DFT results

| Formula | Case | Functional | Remark | Binding energy of H relative to interstitial H at 4.9 Å into the amorphous In2O3, positive for bound, EF at the a-In2O3 VBM [eV] | E_bind (> 0 if bound) relative to interstitial H 4.9 Å into amorphous In2O3, EF at mid-gap (a-In2O3) [eV] | Energy to release H to an interstitial site 4.9 Å into amorphous In2O3, Fermi level at the CBM of amorphous In2O3 [eV] |
|---|---|---|---|---|---|---|
| Si on In's site with added H near the interface of amorphous HfO2 on amorphous In2O3 | 3.1 Å into the amorphous In2O3 from interface 1 | HSE | one site in one model; includes a wider rearrangement of the stack; not checked against measurements | -0.26 | -0.26 | -0.43 |